We ran r2SCAN+U shifted to the HSE06 gap on FeLi3HP2O8 (space group P-1) and found that its direct absorption edge (α = 1 μm⁻¹) is 5.87 eV, its computed excess of the optical onset over the energy gap is 1.54 eV, its direct absorption edge (α = 10 μm⁻¹) is 7.61 eV, its direct absorption coefficient at 589 nm is 0.00 per μm and its limiting efficiency of a 0.5-micrometre-thick solar cell based on the direct absorption spectrum is 0.0 %.
We ran r2SCAN shifted to the HSE06 gap on Rb3ReF8 (space group P63mc) and found that its direct absorption edge (α = 1 μm⁻¹) is 5.20 eV, its computed excess of the optical onset over the energy gap is 1.49 eV, its direct absorption edge (α = 10 μm⁻¹) is 7.45 eV, its direct absorption coefficient at 589 nm is 0.00 per μm and its limiting efficiency of a 0.5-micrometre-thick solar cell based on the direct absorption spectrum is 0.0 %.
We ran r2SCAN+rVV10 shifted to the HSE06 gap on NpK2Br6 (space group P-31m) and found that its direct absorption edge (α = 1 μm⁻¹) is 3.79 eV, its computed excess of the optical onset over the energy gap is 0.71 eV, its direct absorption edge (α = 10 μm⁻¹) is 3.89 eV, its direct absorption coefficient at 589 nm is 0.00 per μm and its limiting efficiency of a 0.5-micrometre-thick solar cell based on the direct absorption spectrum is 0.5 %.
When Na4PmTb3S8 (space group R-3m) is calculated with r2SCAN shifted to the HSE06 gap (remark: 4f levels left out), the direct absorption edge (α = 1 μm⁻¹) is 3.84 eV, the computed excess of the optical onset over the energy gap is 0.70 eV, the direct absorption edge (α = 10 μm⁻¹) is 3.92 eV, the direct absorption coefficient at 589 nm is 0.00 per μm and the limiting efficiency of a 0.5-micrometre-thick solar cell based on the direct absorption spectrum is 0.3 %.
We ran r2SCAN+rVV10 shifted to the HSE06 gap on C6H6N6S (space group P21/c) and found that its direct absorption edge (α = 1 μm⁻¹) is 4.79 eV, its computed excess of the optical onset over the energy gap is 0.01 eV, its direct absorption edge (α = 10 μm⁻¹) is 4.97 eV, its direct absorption coefficient at 589 nm is 0.00 per μm and its limiting efficiency of a 0.5-micrometre-thick solar cell based on the direct absorption spectrum is 0.0 %.
We ran r2SCAN+rVV10 shifted to the HSE06 gap on PbRb2I2F2 (space group I4/mmm) and found that its direct absorption edge (α = 1 μm⁻¹) is 3.91 eV, its computed excess of the optical onset over the energy gap is 0.03 eV, its direct absorption edge (α = 10 μm⁻¹) is 4.71 eV, its direct absorption coefficient at 589 nm is 0.00 per μm and its limiting efficiency of a 0.5-micrometre-thick solar cell based on the direct absorption spectrum is 0.1 %.
When CsN3S2O4 (space group P21/c) is calculated with r2SCAN shifted to the HSE06 gap, the direct absorption edge (α = 1 μm⁻¹) is 4.03 eV, the computed excess of the optical onset over the energy gap is 0.06 eV, the direct absorption edge (α = 10 μm⁻¹) is 4.03 eV, the direct absorption coefficient at 589 nm is 0.00 per μm and the limiting efficiency of a 0.5-micrometre-thick solar cell based on the direct absorption spectrum is 0.0 %.
When C12H14Cl2N2 (space group Pnnm) is calculated with r2SCAN+rVV10 shifted to the HSE06 gap, the direct absorption edge (α = 1 μm⁻¹) is 2.94 eV, the computed excess of the optical onset over the energy gap is 0.02 eV, the direct absorption edge (α = 10 μm⁻¹) is 3.05 eV, the direct absorption coefficient at 589 nm is 0.00 per μm and the limiting efficiency of a 0.5-micrometre-thick solar cell based on the direct absorption spectrum is 4.1 %.
When Tl2Na3I5 (space group R-3m) is calculated with r2SCAN shifted to the HSE06 gap + spin-orbit coupling, the direct absorption edge (α = 1 μm⁻¹) is 3.33 eV, the computed excess of the optical onset over the energy gap is 0.19 eV, the direct absorption edge (α = 10 μm⁻¹) is 3.82 eV, the direct absorption coefficient at 589 nm is 0.00 per μm and the limiting efficiency of a 0.5-micrometre-thick solar cell based on the direct absorption spectrum is 2.0 %.
We ran r2SCAN+U+rVV10 shifted to the HSE06 gap on (NH4)2Fe3(P2O7)2·2H2O (space group P21/c) and found that its direct absorption edge (α = 1 μm⁻¹) is 4.57 eV, its computed excess of the optical onset over the energy gap is 0.60 eV, its direct absorption edge (α = 10 μm⁻¹) is 6.81 eV, its direct absorption coefficient at 589 nm is 0.00 per μm and its limiting efficiency of a 0.5-micrometre-thick solar cell based on the direct absorption spectrum is 0.0 %.
When BaHCl (barium hydride chloride) (space group P4/nmm) is calculated with r2SCAN shifted to the HSE06 gap, the direct absorption edge (α = 1 μm⁻¹) is 4.96 eV, the computed excess of the optical onset over the energy gap is 0.44 eV, the direct absorption edge (α = 10 μm⁻¹) is 5.88 eV, the direct absorption coefficient at 589 nm is 0.00 per μm and the limiting efficiency of a 0.5-micrometre-thick solar cell based on the direct absorption spectrum is 0.0 %.
When KNbCl6 (potassium hexachloroniobate(V)) (space group C2/c) is calculated with r2SCAN+rVV10 shifted to the HSE06 gap, the direct absorption edge (α = 1 μm⁻¹) is 3.33 eV, the computed excess of the optical onset over the energy gap is 0.09 eV, the direct absorption edge (α = 10 μm⁻¹) is 3.44 eV, the direct absorption coefficient at 589 nm is 0.00 per μm and the limiting efficiency of a 0.5-micrometre-thick solar cell based on the direct absorption spectrum is 2.1 %.
When Rb3PmHo2Se6 (space group C2/m) is calculated with r2SCAN+rVV10 shifted to the HSE06 gap (remark: 4f levels left out), the direct absorption edge (α = 1 μm⁻¹) is 3.43 eV, the computed excess of the optical onset over the energy gap is 0.74 eV, the direct absorption edge (α = 10 μm⁻¹) is 3.52 eV, the direct absorption coefficient at 589 nm is 0.00 per μm and the limiting efficiency of a 0.5-micrometre-thick solar cell based on the direct absorption spectrum is 1.3 %.
We ran r2SCAN+U+rVV10 shifted to the HSE06 gap on CrRb2I2Cl2 (space group Cmce) and found that its direct absorption edge (α = 1 μm⁻¹) is 2.89 eV, its computed excess of the optical onset over the energy gap is 0.00 eV, its direct absorption edge (α = 10 μm⁻¹) is 2.96 eV, its direct absorption coefficient at 589 nm is 0.00 per μm and its limiting efficiency of a 0.5-micrometre-thick solar cell based on the direct absorption spectrum is 5.7 %.
We ran r2SCAN+rVV10 shifted to the HSE06 gap on AuK4ICl2 (space group P2/m) and found that its direct absorption edge (α = 1 μm⁻¹) is 3.64 eV, its computed excess of the optical onset over the energy gap is 0.00 eV, its direct absorption edge (α = 10 μm⁻¹) is 4.01 eV, its direct absorption coefficient at 589 nm is 0.00 per μm and its limiting efficiency of a 0.5-micrometre-thick solar cell based on the direct absorption spectrum is 0.7 %.
We ran r2SCAN shifted to the HSE06 gap on CsNa2NbO4 (space group I-42m) and found that its direct absorption edge (α = 1 μm⁻¹) is 6.09 eV, its computed excess of the optical onset over the energy gap is 0.63 eV, its direct absorption edge (α = 10 μm⁻¹) is 6.70 eV, its direct absorption coefficient at 589 nm is 0.00 per μm and its limiting efficiency of a 0.5-micrometre-thick solar cell based on the direct absorption spectrum is 0.0 %.
We ran r2SCAN+U shifted to the HSE06 gap on CoRaO2Br (space group Cmcm) and found that its direct absorption edge (α = 1 μm⁻¹) is 3.70 eV, its computed excess of the optical onset over the energy gap is 0.00 eV, its direct absorption edge (α = 10 μm⁻¹) is 4.76 eV, its direct absorption coefficient at 589 nm is 0.00 per μm and its limiting efficiency of a 0.5-micrometre-thick solar cell based on the direct absorption spectrum is 0.5 %.
We ran r2SCAN shifted to the HSE06 gap on AcGaF6 (space group R-3m) and found that its direct absorption edge (α = 1 μm⁻¹) is 9.16 eV, its computed excess of the optical onset over the energy gap is 0.55 eV, its direct absorption edge (α = 10 μm⁻¹) is 9.78 eV, its direct absorption coefficient at 589 nm is 0.00 per μm and its limiting efficiency of a 0.5-micrometre-thick solar cell based on the direct absorption spectrum is 0.0 %.
When SmAlO3 (space group Pnma) is calculated with r2SCAN shifted to the HSE06 gap (remark: 4f levels left out), the direct absorption edge (α = 1 μm⁻¹) is 6.66 eV, the computed excess of the optical onset over the energy gap is 0.47 eV, the direct absorption edge (α = 10 μm⁻¹) is 7.29 eV, the direct absorption coefficient at 589 nm is 0.00 per μm and the limiting efficiency of a 0.5-micrometre-thick solar cell based on the direct absorption spectrum is 0.0 %.
We ran r2SCAN shifted to the HSE06 gap on CdZn2F6 (space group C2/m) and found that its direct absorption edge (α = 1 μm⁻¹) is 6.63 eV, its computed excess of the optical onset over the energy gap is 1.12 eV, its direct absorption edge (α = 10 μm⁻¹) is 7.34 eV, its direct absorption coefficient at 589 nm is 0.00 per μm and its limiting efficiency of a 0.5-micrometre-thick solar cell based on the direct absorption spectrum is 0.0 %.
When MnNi2F6 (space group P-31m) is calculated with r2SCAN+U shifted to the HSE06 gap, the direct absorption edge (α = 1 μm⁻¹) is 5.26 eV, the computed excess of the optical onset over the energy gap is 0.17 eV, the direct absorption edge (α = 10 μm⁻¹) is 5.39 eV, the direct absorption coefficient at 589 nm is 0.00 per μm and the limiting efficiency of a 0.5-micrometre-thick solar cell based on the direct absorption spectrum is 0.0 %.
When InScCa2O5 (space group Cmc21) is calculated with r2SCAN shifted to the HSE06 gap, the direct absorption edge (α = 1 μm⁻¹) is 4.67 eV, the computed excess of the optical onset over the energy gap is 0.36 eV, the direct absorption edge (α = 10 μm⁻¹) is 5.44 eV, the direct absorption coefficient at 589 nm is 0.00 per μm and the limiting efficiency of a 0.5-micrometre-thick solar cell based on the direct absorption spectrum is 0.0 %.
We ran r2SCAN+rVV10 shifted to the HSE06 gap on C15H10ClNO (space group P-1) and found that its direct absorption edge (α = 1 μm⁻¹) is 4.01 eV, its computed excess of the optical onset over the energy gap is 0.00 eV, its direct absorption edge (α = 10 μm⁻¹) is 4.06 eV, its direct absorption coefficient at 589 nm is 0.00 per μm and its limiting efficiency of a 0.5-micrometre-thick solar cell based on the direct absorption spectrum is 0.0 %.
When Fe2CaBa3O9 (space group P63/mmc) is calculated with r2SCAN+U shifted to the HSE06 gap, the direct absorption edge (α = 1 μm⁻¹) is 2.96 eV, the computed excess of the optical onset over the energy gap is 0.23 eV, the direct absorption edge (α = 10 μm⁻¹) is 3.16 eV, the direct absorption coefficient at 589 nm is 0.00 per μm and the limiting efficiency of a 0.5-micrometre-thick solar cell based on the direct absorption spectrum is 4.8 %.